Computed values

* HfNiPt2 (No. 123), Sc replacing Hf, site fraction 1/8: PBEsol (remark: doubtful) electronic density of states near the Fermi level (within about 0.4 eV) 0.232 states/eV per atom
* V-phase AlSc2Si2: SevenNet-l3i5 (machine-learned potential) volume per atom 17.4 Å³/atom
* cadmium cyanamide (CdCN2) (No. 166), Pb replacing Cd, site fraction 1/13: HSE06 (remark: doubtful: it includes the strain energy of another functional's geometry) substitution energy 0.62 eV
* CrCo2Ge (Fm-3m), (110) surface, 4.0 Å film: LDA+SOC calculated VBM–CBM gap 0.00 eV